{"compound": "CdZnO2", "space_group": "P3m1", "system": "(0001) plane strained biaxially by -2.25%, remaining dimensions unchanged", "method": "DFT-HSE06", "calculated min. direct gap [eV]": 1.465}
{"compound": "Li4Cl3Br", "space_group": "Cmmm", "system": "ε_[100] = -3%, uniaxial", "method": "revPBE", "remark": "without LO-TO splitting", "highest optical phonon frequency at Γ [cm-1]": 384}
{"compound": "LiAuS", "space_group": "Fddd", "system": "+3% biaxial strain in the (100) plane", "method": "DFT (LDA)", "energy difference ΔE with respect to the unstrained lattice [meV/atom]": 5.707, "average in-plane stress (σxx + σyy)/2 (tensile > 0) [GPa]": 1.729}
{"compound": "YAlO3", "space_group": "R-3c", "system": "(0001) biaxial strain, ε = +0.5%", "method": "MACE-MPA-0 (machine-learned potential)", "energy difference ΔE with respect to the unstrained lattice [meV/atom]": 0.763, "average in-plane stress (σxx + σyy)/2 (tensile > 0) [GPa]": 2.341}
{"compound": "PdCo2IrGe2", "space_group": "P-6m2", "method": "DFT-PBE", "total magnetic moment per atom [μB per atom]": 0.38}
{"compound": "TaWS4", "system": "sheet, +3.6% biaxial strain in its plane", "method": "DFT (LDA)", "E_vac − EF [eV]": 6.17}
{"compound": "Mn", "space_group": "Im-3m", "method": "DFT-PBE", "remark": "not the ground state; doubtful", "total magnetic moment per atom [μB per atom]": 0.80}
{"compound": "Nb2CAl MAX phase", "space_group": "P63/mmc", "method": "DFT-r2SCAN", "softest optical mode frequency at q = 0 (negative if unstable) [cm-1]": 85.04}
{"compound": "IrPtSi2", "space_group": "P21/m", "method": "MACE-MPA-0 (machine-learned potential)", "atomic volume [Å³/atom]": 14.9}
{"compound": "zinc-blende SiSn", "method": "DFT-r2SCAN", "isotropic aggregate VP [km/s]": 5.172, "vt (polycrystal) [km/s]": 3.071, "Debye temperature (elastic) [K]": 336.6}
{"compound": "NaSn2As2", "space_group": "R-3m", "method": "LAK", "remark": "doubtful: it includes the strain energy of another functional's geometry", "heat of formation [eV per atom]": -0.22}
{"compound": "ScInN2", "space_group": "C2/m", "system": "(001) biaxial strain, ε = +0.5%", "method": "DFT-PBEsol", "hole conductivity effective mass (directional harmonic mean) [m₀]": 0.583, "energy difference ΔE with respect to the unstrained lattice [meV/atom]": 0.600, "average in-plane stress (σxx + σyy)/2 (tensile > 0) [GPa]": 1.792}